According to r²SCAN, Y2Pd2B2CN (P4mm) has a reflectance dip wavelength of 720 nm and a reflectivity at the dip wavelength of 31 %.

According to r²SCAN, Pd$_2$TiSc (#225) has a reflectance dip wavelength of 480 nm and a reflectivity at the dip wavelength of 25 %.

According to r²SCAN, Ni$_6$NbZr (#187) has a reflectance dip wavelength of 390 nm and a reflectivity at the dip wavelength of 56 %.

According to r²SCAN, ZnRhTb (#62) has a reflectance dip wavelength of 440 nm and a reflectivity at the dip wavelength of 54 %.

According to r²SCAN, Ga$_{16}$Co$_3$Sm$_4$ (#123) has a reflectance dip wavelength of 460 nm and a reflectivity at the dip wavelength of 57 %.

At the r²SCAN level, AlRu$_2$Si (#123) shows a reflectance dip wavelength of 690 nm and a reflectivity at the dip wavelength of 17 %.

According to r²SCAN, BaIn2GaGe (Imm2) has a reflectance dip wavelength of 550 nm and a reflectivity at the dip wavelength of 58 %.

At the r²SCAN level, ScTiFeCo (F-43m) shows a reflectance dip wavelength of 610 nm and a reflectivity at the dip wavelength of 51 %.